First-principles data

| formula | space group | method | shear modulus G [GPa] | E [GPa] |
|---|---|---|---|---|
| ordered Cd0.5Zn0.5Te0.75Se0.25 | C2, no. 5 | DFT (r2SCAN) | 19 | 51 |
| Li2Cu3Ga | R-3m, no. 166 | DFT (r2SCAN) | 41 | 105 |
| CeOsPN | P4/nmm, no. 129 | DFT (r2SCAN) | 54 | 139 |
| Sr4CdO5 | R-3m, no. 166 | DFT (r2SCAN) | 50 | 129 |
| CaIrGa3 | Pm-3m, no. 221 | DFT (r2SCAN) | 61 | 153 |
| ZrVZn | I4/mmm, no. 139 | r²SCAN+rVV10 | 42 | 112 |
| ordered ScTe0.8Se0.2 | C2/m, no. 12 | DFT (r2SCAN) | 34 | 87 |
| Zr2V3Ni | P63/mmc, no. 194 | DFT (r2SCAN) | 54 | 142 |
| PtGaO4 | I41md, no. 109 | DFT (r2SCAN) | 91 | 242 |
| Fe5B2P | I4/mcm, no. 140 | DFT (r2SCAN) | 123 | 308 |
| Lu2GeO5 | C2/c | DFT (r2SCAN) | 55 | 136 |
| Sr4Al6O12Te | I-43m, no. 217 | DFT (r2SCAN) | 39 | 101 |